Computed values

Rb2PdI6 (I4/m) by HSE06 hybrid DFT → calculated min. direct gap 0.979 eV
trigonal PbCd2STe2(11-20) surface (P3m1, No. 156), t_film = 11.7 Å by DFT-LDA → calculated min. direct gap 1.447 eV